Computed values

When a Ga atom (neighbours O at 1.85, 1.92, 1.92 and 1.95 Å; H at 1.90 Å; nearest metal In at 2.99 Å; 1.9 Å from the defect) at interstitial H (charge -1; as H on metal; nearest metals Ga at 1.9 Å, In at 2.0 Å, Zn at 2.5 Å, In at 3.0 Å and In at 3.1 Å) in amorphous mixed oxide of indium, gallium and zinc in the atomic proportions 2:1:1 is calculated with r2SCAN meta-GGA (remark: such values missed their lab check; a learned potential made the glass; usually not the lowest form at this charge), the quadrupole interaction constant C_Q of the ⁷¹Ga nucleus is 9.1 MHz and the ηQ is 0.60.

When a Ga atom (bonded to 4 O; 3.81 Å from the defect) at an O vacancy holding two H (charge 0; as two H on metals; the missing O was bonded to 3 Ga; nearest metals Ga at 2.0 Å, Ga at 2.0 Å, Ga at 2.5 Å, Ga at 3.2 Å and Ga at 3.6 Å) in amorphous In-Ga oxide (In:Ga = 1:5) is calculated with HSE06 on r2SCAN geometries (remark: such values missed their lab check; a learned potential made the glass), the quadrupole interaction constant C_Q of the ⁷¹Ga nucleus is 21.1 MHz.

When a Ga atom (bonded to 4 O at 1.83 to 1.88 Å) in amorphous mixed oxide of indium, gallium and zinc in the atomic proportions 4:2:3 (defect-free, melt-quenched sample 2) is calculated with LAK on r2SCAN geometries (remark: such values missed their lab check; a learned potential made the glass), the quadrupole interaction constant C_Q of the ⁷¹Ga nucleus is 6.4 MHz.

When a Ga atom (bonded to 4 O; to 5 O without the defect; 2.39 Å from the defect) at an O vacancy holding one H (charge +1; as H on metal; the missing O was bonded to 3 Ga; nearest metals Ga at 1.8 Å, Ga at 2.2 Å, Ga at 2.4 Å, Ga at 3.3 Å and Ga at 3.5 Å) in a-GaZnO (Ga:Zn = 5:1) is calculated with HSE06 on r2SCAN geometries (remark: such values missed their lab check; a learned potential made the glass), the quadrupole interaction constant C_Q of the ⁷¹Ga nucleus is 39.4 MHz.

When a Ga atom (bonded to 4 O; 3.95 Å from the defect) at interstitial H (charge -1; as H on metal; nearest metals Zn at 1.8 Å, In at 1.9 Å, Zn at 2.5 Å, Ga at 2.8 Å and In at 3.1 Å) in amorphous InGaZnO4 with a low mass density of 5.53 g cm⁻³ is calculated with r2SCAN meta-GGA (remark: such values missed their lab check; a learned potential made the glass; usually not the lowest form at this charge), the quadrupole interaction constant C_Q of the ⁷¹Ga nucleus is -12.0 MHz and the ηQ is 0.72.

We ran r2SCAN meta-GGA on a Ga atom (bonded to 6 O; 3.98 Å from the defect) at an O vacancy (charge +2; the missing O was bonded to 3 Ga; nearest metals Ga at 2.4 Å, Ga at 2.5 Å, Ga at 2.6 Å, Ga at 3.5 Å and Ga at 3.5 Å) in amorphous Ga2O3 (remark: such values missed their lab check; a learned potential made the glass; includes a lasting rearrangement of the glass) and found that its quadrupole interaction constant C_Q of the ⁷¹Ga nucleus is -20.0 MHz and its ηQ is 0.86.

When a Ga atom (bonded to 4 O at 1.79 to 1.93 Å) in amorphous In-Ga-Zn oxide (In:Ga:Zn = 2:1:3) (defect-free, quenched sample 2) is calculated with r2SCAN meta-GGA (remark: such values missed their lab check; a learned potential made the glass), the quadrupole interaction constant C_Q of the ⁷¹Ga nucleus is 18.3 MHz and the ηQ is 0.67.

We ran LAK on r2SCAN geometries on a Ga atom (bonded to 4 O; 3.47 Å from the defect) at interstitial H (charge -1; as a hydroxyl; nearest metals Zn at 2.3 Å, Ga at 2.5 Å, In at 2.7 Å, In at 2.7 Å and In at 2.7 Å) in amorphous mixed oxide of indium, gallium and zinc in the atomic proportions 3:2:1 (remark: such values missed their lab check; a learned potential made the glass; it may ionize in a larger cell; metals trap two of the electrons, and in HSE06 such forms are almost never as stable as charge +1; includes a lasting rearrangement of the glass) and found that its quadrupole interaction constant C_Q of the ⁷¹Ga nucleus is -15.3 MHz.

When a Ga atom (bonded to 5 O; 3.21 Å from the defect) at an O vacancy holding one H (charge +1; as H on metal; the missing O was bonded to 3 Ga; nearest metals Ga at 1.8 Å, Ga at 2.3 Å, Ga at 2.8 Å, Ga at 3.0 Å and Ga at 3.1 Å) in amorphous mixed oxide of indium, gallium and zinc in the atomic proportions 1:4:1 is calculated with r2SCAN meta-GGA (remark: such values missed their lab check; a learned potential made the glass), the quadrupole interaction constant C_Q of the ⁷¹Ga nucleus is 7.3 MHz and the ηQ is 0.71.

We ran r2SCAN meta-GGA on a Ga atom (bonded to 5 O at 1.84 to 2.08 Å) (the higher in coupling of 2 such) in amorphous mixed oxide of indium, gallium and zinc in the atomic proportions 1:3:2 (defect-free, melt-quenched sample 3) (remark: such values missed their lab check; a learned potential made the glass) and found that its quadrupole interaction constant C_Q of the ⁷¹Ga nucleus is -9.8 MHz and its ηQ is 0.80.

We ran HSE06 on r2SCAN geometries on a Ga atom (bonded to 4 O; 2.79 Å from the defect) at an O vacancy holding two H (charge 0; as two H on metals; the missing O was bonded to 2 In, 1 Ga and 1 Zn; nearest metals In at 2.1 Å, In at 2.1 Å, Ga at 2.3 Å, Zn at 2.8 Å and Ga at 3.3 Å) in amorphous In-Ga-Zn oxide (In:Ga:Zn = 3:1:2) (remark: such values missed their lab check; a learned potential made the glass; includes a lasting rearrangement of the glass) and found that its quadrupole interaction constant C_Q of the ⁷¹Ga nucleus is -20.0 MHz.

We ran HSE06 on r2SCAN geometries on a Ga atom (bonded to 4 O at 1.83 to 1.86 Å) (the 3rd highest in coupling of 3 such) in amorphous mixed oxide of indium, gallium and zinc in the atomic proportions 2:2:1 (defect-free, melt-quenched sample 8) (remark: such values missed their lab check; a learned potential made the glass) and found that its quadrupole interaction constant C_Q of the ⁷¹Ga nucleus is -10.1 MHz.

We ran LAK on r2SCAN geometries on a Ga atom (bonded to 4 O; 3.76 Å from the defect) at interstitial H (charge -1; as H on metal; nearest metals Ga at 1.8 Å, In at 1.8 Å, In at 2.9 Å, Ga at 3.0 Å and Ga at 3.3 Å) in a-InGaO (In:Ga = 2:1) (remark: such values missed their lab check; a learned potential made the glass; usually not the lowest form at this charge) and found that its quadrupole interaction constant C_Q of the ⁷¹Ga nucleus is 16.4 MHz.

When a Ga atom (bonded to 5 O; 3.90 Å from the defect) at an O vacancy holding one H (charge -1; as H on metal; the missing O was bonded to 3 In; nearest metals Ga at 1.6 Å, In at 2.1 Å, In at 2.1 Å, In at 2.2 Å and In at 3.9 Å) in amorphous In-Ga-Zn oxide (In:Ga:Zn = 10:1:1) is calculated with LAK on r2SCAN geometries (remark: such values missed their lab check; a learned potential made the glass; it may ionize in a larger cell; metals trap two of the electrons, and in HSE06 such forms are almost never as stable as charge +1), the quadrupole interaction constant C_Q of the ⁷¹Ga nucleus is -23.0 MHz.

We ran r2SCAN with semicore states on a Ga atom (bonded to 4 O at 1.79 to 1.89 Å) in amorphous mixed oxide of indium, gallium and zinc in the atomic proportions 1:3:6 (defect-free, melt-quenched sample 2) (remark: such values missed their lab check; a learned potential made the glass) and found that its quadrupole interaction constant C_Q of the ⁷¹Ga nucleus is 22.4 MHz.

We ran LAK on r2SCAN geometries on a Ga atom (bonded to 4 O at 1.82 to 1.92 Å) in a-InGaO (In:Ga = 3:1) (defect-free, melt-quenched sample 1) (remark: such values missed their lab check; a learned potential made the glass) and found that its quadrupole interaction constant C_Q of the ⁷¹Ga nucleus is 17.7 MHz.

When a Ga atom (bonded to 4 O; 3.69 Å from the defect) at interstitial H (charge +1; as a hydroxyl; nearest metals In at 2.6 Å, Zn at 2.6 Å, In at 2.6 Å, In at 2.6 Å and In at 2.7 Å) in amorphous mixed oxide of indium, gallium and zinc in the atomic proportions 5:1:3 is calculated with r2SCAN meta-GGA (remark: such values missed their lab check; a learned potential made the glass), the quadrupole interaction constant C_Q of the ⁷¹Ga nucleus is -14.8 MHz and the ηQ is 0.30.

When a Ga atom (bonded to 4 O; 3.56 Å from the defect) at an O vacancy (charge +2; the missing O was bonded to 1 In and 2 Ga; nearest metals In at 2.1 Å, Ga at 2.3 Å, Ga at 2.5 Å, Ga at 2.6 Å and Ga at 3.5 Å) in amorphous mixed oxide of indium, gallium and zinc in the atomic proportions 2:3:1 is calculated with HSE06 on r2SCAN geometries (remark: such values missed their lab check; a learned potential made the glass), the quadrupole interaction constant C_Q of the ⁷¹Ga nucleus is 22.1 MHz.

When a Ga atom (bonded to 3 O; to 4 O without the defect; 1.84 Å from the defect) at an O vacancy (charge 0; the missing O was bonded to 2 Ga and 2 Zn; nearest metals Zn at 1.7 Å, Ga at 1.8 Å, Ga at 1.8 Å, Zn at 2.6 Å and Zn at 3.1 Å) in amorphous Ga-Zn oxide (Ga:Zn = 1:1) is calculated with HSE06 on r2SCAN geometries (remark: such values missed their lab check; a learned potential made the glass), the quadrupole interaction constant C_Q of the ⁷¹Ga nucleus is 30.6 MHz.

When a Ga atom (bonded to 4 O at 1.84 to 1.87 Å) in a-InGaO (In:Ga = 1:2) (defect-free, melt-quenched sample 1) is calculated with r2SCAN meta-GGA (remark: such values missed their lab check; a learned potential made the glass), the quadrupole interaction constant C_Q of the ⁷¹Ga nucleus is -19.1 MHz and the ηQ is 0.75.